Calculated properties

AM05 run on wurtzite SiC, B4-type starting model finished: ΔE relative to R3m = 2.15 meV per atom
DFT (PBEsol) run on LiSbS₂ (I4₁/amd, No. 141) finished: ΔE relative to R3m = -158.7 meV per atom
optB86b-vdW run on β-InSe finished: ΔE relative to R3m = 1.66 meV per atom
r²SCAN+D4 run on 6H-ZnS, relaxed from P63mc finished: ΔE relative to R3m = -0.29 meV per atom
DFT (r2SCAN) run on NaVS2 (P-3m1) (remark: doubtful: it includes the strain energy of another functional's geometry) finished: ΔE relative to R3m = -8.25 meV per atom
DFT (PBEsol) run on Bi₂CaO₄ (Cmcm, No. 63) (remark: doubtful: it includes the strain energy of another functional's geometry) finished: ΔE relative to R3m = 21.20 meV per atom
DFT (PBE) run on 1T-MoS2 (P-3m1) (remark: doubtful: it includes the strain energy of another functional's geometry) finished: ΔE relative to R3m = 280.0 meV per atom
DFT (LDA) run on MnBiO₃ (R3c, No. 161) (remark: doubtful: it includes the strain energy of another functional's geometry) finished: ΔE relative to R3m = -26.35 meV per atom
DFT (LDA) run on SnC (P63mc), started as P63mc (form 2) (remark: doubtful: it includes the strain energy of another functional's geometry) finished: ΔE relative to R3m = -1.03 meV per atom
DFT (PBE) run on InAlN2 (Pna21) finished: ΔE relative to R3m = -114.5 meV per atom
DFT (PBE) run on ZnCdSe₂ (P3m1, No. 156) finished: ΔE relative to R3m = 3.26 meV per atom
DFT (LDA) run on rocksalt GeSe (Fm3̄m, No. 225) (remark: doubtful: it includes the strain energy of another functional's geometry) finished: ΔE relative to R3m = 4.90 meV per atom